Formula & Space group & Case & Functional & Result \\
\hline
AlCu$_2$Ni$_3$ & C2/m, monoclinic & - & r2SCAN & DOS within ~0.4 eV of E$_F$ 0.445 states/eV per atom \\
Cu$_2$InSc$_2$ & P4/mbm, tetragonal & (100) surface, 14.3 Å thick film & HSE06 & work function φ 3.38 eV \\
kesterite Cu2ZnSnSe4 & - & Re substituting for Sn, 1 in 5 & r2SCAN & ΔE$_{sub}$ 2.43 eV \\
Bi3GaO6 & P21/c & (001) surface, 12.2 Å film & HSE06 & calculated smallest direct gap 3.249 eV \\